Formula, Space group, System, Method, "Closest cadmium–oxygen distance, charge state -2 [Å]", "Δr(Cd) from the lattice site, q = -2 [Å]"
HZO (HfZrO₄), "Cmmm, no. 65", substitutional Cd impurity at the Hf site (Cd_Hf), DD-RSH-CAM, 2.22, 0.00